Computed values

At the r2SCANh level, CuGaGeS₄ in P2, monoclinic shows a volume of 20.3 Å³/atom.
According to DFT (r2SCAN), Hf(AsO4)Cl in P4/n has a formation energy of -2.25 eV/atom.
At the DFT (r2SCAN) level, Cs₂NaP₇ in Cm, monoclinic shows a density of 2.80 g/cm³, an energy above competing phases of 36 meV/atom and a cohesive energy of 3.10 eV/atom.
According to PBE against the same mixture, CuZr₃S₆ in R3̄, rhombohedral (compare: mixture) has an energy in PBE above the mixture of its competing phases of 42 meV per atom.
At the DFT (PBE) level, MoS2Cl3 in P-1 shows a formation energy of -0.72 eV/atom.
According to DFT (r2SCAN), MgVO₃ in Cmcm, orthorhombic has a formation energy of -2.71 eV/atom.
According to r2SCAN+U, Co₂F₇ in Cm, monoclinic (remark: the magnetic order is undecided) has a largest atomic moment of 3.27 μB, a magnetisation of 0.00 T and a lead of parallel spins over the best other order of -99 meV per magnetic atom.
At the hybrid DFT (HSE06) level, LiCaAlP₂ in Cmc2₁, orthorhombic shows a volume of 18.9 Å³/atom.
At the hybrid DFT (HSE06) level, SrBe2N2 in I4/mcm shows a calculated least direct gap of 3.18 eV.
At the rev-vdW-DF2 level, WTc₂Si in Fm3̄m, cubic shows a density of 12.03 g/cm³, an energy above competing phases of 39 meV/atom and a states at Fermi level of 0.35 per eV per atom.
At the DFT (r2SCAN) level, Ce₃Au₄Si₄ in Immm, orthorhombic (remark: the magnetic order is undecided) shows a net magnetic moment of 0.27 μB/atom.
Experimentally, LaCo5 (P6/mmm) has a density of 7.983 g/cm³ (CaCu5 type, X-ray density). At the DFT (r2SCAN) level, CaCu5-type LaCo₅ in P6/mmm, hexagonal shows a density of 8.13 g/cm³, a cohesive energy of 4.55 eV/atom and a states at Fermi level of 0.773 per eV per atom.
According to hybrid DFT (HSE06), Li₂TiSnO₅ in P4/nmm, tetragonal has a calculated least direct gap of 5.07 eV, a density of 4.04 g/cm³ and an energy above competing phases of 127 meV/atom.
At the DFT (r2SCAN) level, La₃Pt₅Si in P6̄2m, hexagonal shows a volume of 22.5 Å³/atom.
At the DFT (PBE) level, SrF in Pm3̄m, cubic (ISPIN = 1) shows a volume of 23.4 Å³/atom.
At the DFT (r2SCAN) level, BeMoO₄ in I4̄, tetragonal shows a volume of 19.1 Å³/atom.